When a neutral O vacancy (2-fold site) in hexagonal potassium lithium sulfate (supercell size: 42 atoms) is calculated with revTPSS, the calculated widest gap in the density of states around E$_F$ is 4.961 eV and the calculated E$_{LUMO}$ − E$_{HOMO}$ is 4.961 eV.

We ran DD-RSH-CAM+SOC on tetradymite-type Bi2Te2Se [R-3m] and found that its calculated widest gap in the density of states around E$_F$ is 0.418 eV and its calculated E$_{LUMO}$ − E$_{HOMO}$ is 0.418 eV. Measurements on it find a band gap of 0.3 eV (n-type).

We ran HLE16 on KCuSe [P63/mmc] and found that its calculated widest gap in the density of states around E$_F$ is 1.757 eV and its calculated E$_{LUMO}$ − E$_{HOMO}$ is 1.757 eV.

When a neutral F interstitial in CsCrTe2 [R3m] (28-atom cell) is calculated with r²SCAN, the calculated widest gap in the density of states around E$_F$ is 0.724 eV and the calculated E$_{LUMO}$ − E$_{HOMO}$ is 0.000 eV.

We ran HSE06 on Sc3In2Al3N8 [R3m] and found that its calculated widest gap in the density of states around E$_F$ is 1.943 eV and its calculated E$_{LUMO}$ − E$_{HOMO}$ is 1.943 eV.

When Mg2Cd2Zn4AsTe7 [Cm] (far pair) is calculated with HSE06, the calculated widest gap in the density of states around E$_F$ is 1.888 eV and the calculated E$_{LUMO}$ − E$_{HOMO}$ is 0.000 eV.

When a neutral Cd vacancy (site 2 of 4) in MgCd4Hg3S8 [P3m1] (48-atom cell) is calculated with DSH (remark: doubtful: the moment doesn't fit the electron count, so bands are partly filled on this k-mesh), the calculated widest gap in the density of states around E$_F$ is 1.112 eV, the calculated E$_{LUMO}$ − E$_{HOMO}$ is 0.000 eV, the total spin moment m$_s$ of the cell is 1 Bohr magnetons and the largest single-site spin moment (m$_{max}$) is 0.455 Bohr magnetons.

When Y$_2$NiF$_8$ [C2/m, No. 12] is calculated with r2SCAN+rVV10, the calculated widest gap in the density of states around E$_F$ is 3.243 eV and the calculated E$_{LUMO}$ − E$_{HOMO}$ is 3.243 eV.